Calculated properties

Formula, Symmetry, Functional, Compound formation energy per zinc atom in the random phase approximation [eV]
ZnZr3, "Pm-3m, #221", derived from the RPA on formation and cohesion (on r2SCAN's orbitals), -0.42